Cs4BaMnSe4 (space group I-4, No. 82) was studied in PBE, where its calculated bandgap energy equals 1.6 eV. CsNbBr3 (space group P6_3/mmc, No. 194) was studied in HSE06, where its calculated bandgap energy equals 2.3 eV. CsSnI3 (space group Cmcm) was studied in r2SCAN+rVV10, where its mass per unit volume equals 4.81 g/cc, its signed distance to the hull of all other phases (positive above) equals 15 meV atom⁻¹ and its cohesive energy equals 2.78 eV atom⁻¹. Within r2SCAN+rVV10, CsCu4Se4 (space group P2_1/m, No. 11) is found to have a magnetization M of 0.0 μ_B/atom. VFeB (space group P-62m) (no spin) was studied in PBE, where its bulk modulus B0 equals 282 GPa. Li2ZnSiSe4 (space group P2_1/c, No. 14) was studied in HSEsol, where its calculated bandgap energy equals 3.2 eV. HoCrWO6 (space group Pna2_1, No. 33) was studied in r2SCAN+U (remark: 4f levels left out), where its calculated bandgap energy equals 2.4 eV. Within r2SCAN+rVV10, Sr2C3ON4(CO3) (space group P1, No. 1) is found to have a signed distance to the hull of all other phases (positive above) of 55 meV atom⁻¹.